First-principles data

Crystal & Case & Theory & Remark & ⁶⁷Zn quadrupole coupling constant (C_Q) [MHz] \\
\hline
amorphous InGaZnO4 of low density (4.75 g/cm³) & Zn atom (bonded to 4 O; 3.42 Å from the defect) at an O vacancy (charge 0; the missing O was bonded to 3 In and 1 Ga; nearest metals In at 1.6 Å, In at 2.2 Å, In at 2.5 Å, Ga at 2.6 Å and Zn at 3.4 Å) & LAK on r2SCAN geometries & such values missed their lab check; a learned potential made the glass; the sign means little, as η is near 1 & 15.2 \\